When Sr₃V₂O₃S₄ (P6₃, no. 173) is calculated with r²SCAN, the electron band mass is 5.90 m0.
When Nb₂FeB₂ (P4/mbm, no. 127) is calculated with r²SCAN, the occupation n_4d per Nb atom is 4.2, the occupied Nb 4d band centre relative to E_F is -2.98 eV, the occupation n_3d per Fe atom is 6.6, the occupied Fe 3d band centre relative to E_F is -2.42 eV, the occupation n_2p per B atom is 2.6 and the occupied B 2p band centre relative to E_F is -3.70 eV.